Simulation summary

Task: estimate the HSE06 on r2SCAN geometries result for a Ga atom (neighbours O at 1.81, 1.89 and 1.89 Å; H at 1.59 Å; nearest metal Ga at 3.12 Å; 1.59 Å from the defect) at an O vacancy holding one H (charge +1; as H on metal; the missing O was bonded to 3 Ga; nearest metals Ga at 1.8 Å, Ga at 1.9 Å, Ga at 2.2 Å, Ga at 3.6 Å and Ga at 3.8 Å) in amorphous In-Ga oxide (In:Ga = 1:5) (remark: such values missed their lab check; a learned potential made the glass).
Answer: ⁷¹Ga quadrupolar coupling constant C_Q -15.5 MHz and ηQ 0.22

Task: estimate the HSE06 on r2SCAN geometries result for an O atom (bonded to 2 In and 2 Zn; 3.39 Å from the defect) at interstitial H (charge +1; as a hydroxyl; nearest metals Zn at 2.4 Å, Zn at 2.5 Å, In at 2.6 Å, In at 2.7 Å and In at 2.7 Å) in amorphous InZnO_x (In/Zn = 1/3) (remark: such values missed their lab check; a learned potential made the glass).
Answer: electric quadrupole coupling constant C_Q of the O-17 nucleus 2.79 MHz

Task: estimate the PBE0-D3(BJ) on r2SCAN+rVV10 geometries result for the reaction Si-O + NH3 → Si-NH2 + H-O of one molecule with one Si-O bond in Zn2SiO4 with an amorphous structure (site-averaged over 3 representative bonds) (remark: barely checked against measurements; a learned potential made the glass; probably about 0.2 eV too low, to judge by coupled cluster on molecules; the search is unsure in glasses with a metal; at some sites the attacked bond doesn't fully break; at some sites a higher saddle may lie on the way).
Answer: energy of the activated complex relative to the free gas and the bare glass 2.00 eV

Task: estimate the HISS result for substitutional indium (In_Hf) near the interface in an amorphous HfO2-on-In2O3 stack, both layers amorphous (0.4 Å into amorphous HfO2 from interface 1, site bonded to 6 O, EF at the VBM of amorphous In2O3, vs tetragonal In and hcp Hf) (remark: one site in one model; a hybrid's energy for a metal is a doubtful reference; not checked against measurements).
Answer: E^f (q = +1) 5.11 eV and E^f (q = 0) 7.62 eV

Q: What does r2SCAN+rVV10 give for the reaction Hf* + PEt3(g) → Hf(PEt3)* at a top Hf atom (originally bonded to 6 F; already out on the surface, 6.3 Å from its lattice site) on F-terminated m-HfO2(-111) (18.3 F nm⁻²) (1.31 nm² supercell with the surface rebuilt) (remark: not checked against measurements; the surface has many rebuilt forms, and lower ones may exist; the surface is metastable, as it has a lower form)?
A: The reaction energy of the ligand's uptake is -2.12 eV.

Q: What does transition-state theory on r2SCAN+rVV10 give for a single Au adatom at a B step (with a triangular microfacet) of Zn(0001) (remark: this method missed its lab check on barriers; the adatom is metastable, as it's lower once it enters or rearranges the surface; only a scale, as the barrier is under 3 kT)?
A: The terrace hopping rate per path at 25 °C is 3.6e+11 s⁻¹, the terrace hopping rate per path at 100 °C is 4.6e+11 s⁻¹, the terrace hopping rate per path at 250 °C is 6.2e+11 s⁻¹ and the terrace hopping rate per path at 400 °C is 7.3e+11 s⁻¹.

Task: estimate the r2SCAN molecular dynamics result for one impact of a neutral 15 eV Ar atom on WSe2 in the monolayer limit (at normal incidence, aiming point 0.1 Å from the highest-lying atom (Se), impact line 0.10 Å from top Se and 1.81 Å from W 1.7 Å deeper than the top, slab temperature 0 K, depths taken below the host's highest atom, negative above it) (remark: one trajectory, not a mean).
Answer: shortest projectile–atom distance in the 68.4 fs snapshot 3.57 Å, shortest projectile–atom distance in the 86.9 fs snapshot 3.92 Å and shortest projectile–atom distance in the 105.4 fs snapshot 4.14 Å

Task: estimate the r²SCAN result for an O atom (bonded to 2 Ga and 1 Zn; 2.20 Å from the defect) at interstitial H (charge -1; as a hydroxyl; nearest metals Ga at 2.5 Å, Ga at 2.5 Å, Ga at 2.6 Å, Ga at 3.0 Å and Ga at 3.1 Å) in amorphous GaZnO_x (Ga/Zn = 2/1) (remark: not checked against measurements; a learned potential made the glass; metals trap two of the electrons; includes a lasting rearrangement of the glass; without the cell's charged background, about 0.2 eV higher per unit of positive charge; with the core hole its sign may differ).
Answer: initial-state contribution to the O 1s binding energy shift from the average over O atoms in the defect-free film -0.07 eV and O 1s binding energy shift in the initial-state approximation, relative to the same atom without the defect 0.22 eV